Computed values

r2SCAN on r2SCAN+rVV10 geometries run on 2H-WSe2 (P63/mmc) with S on 2.08% of the Se sites (6.7×10²⁰ cm⁻³), bulk layered crystal, periodic array of neutral dopants, at the undoped r2SCAN+rVV10 lattice, no spin-orbit coupling (remark: not checked against measurements) finished: energy of the conduction valley at 0.25 of the way from K to H relative to the band edge in the undoped host = 0.255 eV, doping-induced change in the energy of the electron valley at 0.25 along the K→H line above the conduction band edge = -0.018 eV, E_VBM − Ev(K) in the undoped host = 0.225 eV, Δ(E_VBM − E_K) of the valence valley at K on doping = 0.013 eV
LAK on r2SCAN+rVV10 geometries run on 2H-stacked WS₂ (P63/mmc) in which osmium substitutes for 4.17% of the tungsten atoms (impurity density 7.7×10²⁰ cm⁻³), bulk, neutral dopants in a periodic supercell, pristine r2SCAN+rVV10 lattice constants, C2v site symmetry, SOC neglected (remark: not checked against measurements) finished: energy of the conduction valley at 0.25 of the way from K to H relative to the band edge in the undoped host = 0.163 eV, doping-induced change in the energy of the electron valley at 0.25 along the K→H line above the conduction band edge = 0.037 eV